Fe_6 adsorbed on pristine β-Si3N4(0001) (most favorable stacked or standing-up configuration) was studied in r2SCAN+rVV10 (remark: the surface is metastable, as it has a lower form), where its shortest Fe-Fe distance within the cluster equals 2.35 Å, its shortest distance to a surface N atom equals 1.91 Å, its net Bader charge on the cluster equals 2.53 e, its net Hirshfeld spin moment on the cluster equals 19.5 μB and its adhesion energy against the free cluster frozen in this shape (positive if bound) equals 15.11 eV.
a 3-atom Fe cluster on the bare InP(110) surface (putative global minimum, including any reaction with the surface) was studied in r2SCAN+rVV10 (remark: an atom lies within the surface; it reacts with the surface, and a lower structure may well be missing), where its shortest Fe-Fe distance within the cluster equals 2.62 Å, its shortest distance to a surface P atom equals 2.27 Å, its net Bader charge on the cluster equals 1.85 e, its net Hirshfeld spin moment on the cluster equals 3.0 μB and its adhesion energy against the free cluster frozen in this shape (positive if bound) equals 9.10 eV.